Simulation summary

BaZn2SbAs [P4/nmm] by r²SCAN (remark: metallic, and in good metals electrons carry most of the heat) → B/G 2.24, compressional wave velocity 3.68 km/s, shear sound velocity 1.95 km/s, Debye velocity 2.18 km/s, Debye temperature (ΘD) 223 K, theoretical minimum κL 0.50 W/(m K)